Calculated properties

MgHf2Os (Fm-3m) by r²SCAN => bulk elastic modulus 152 GPa
CsAgIn2Te3Se (C2/c), temperature: 300 by Boltzmann equation in PET-MAD, on a structure that the potential relaxed and DFT didn't => relative coherence contribution to the lattice thermal conductivity at room temperature (BTE, machine-learned potential) 44.38 %, 4-phonon scattering normalised by total scattering for heat-transporting modes at room temperature (phonon Boltzmann equation, MLFF) 23.4 %, Λ50 at room temperature (phonon BTE, MLIP) 23.5 nm, lattice thermal conductivity along the a axis at room temperature from the Boltzmann transport equation with a machine learning interatomic potential 0.37 W/m-K, b-axis lattice thermal conductivity at room temperature (machine-learned interatomic potential, phonon BTE) 0.34 W/m-K, c-axis phonon thermal conductivity κph at room temperature (Boltzmann transport equation, MLFF) 0.23 W/m-K
GeBr2 (R-3m), gap: G0W0, wavelength: 248, period: 100, width: 30, height: 150 by Meep, on r²SCAN+D4 with the gap of G0W0 from r²SCAN => wire-grid polarizer extinction ratio at 248 nm 31.7 dB, transmission of the wire grid at 248 nm 23 %
AlSiCN (R3m), temperature: 300, grain: 20 by r²SCAN => c-axis κ_lat at room temperature from first-principles Boltzmann transport (r²SCAN) 220.38 W/m-K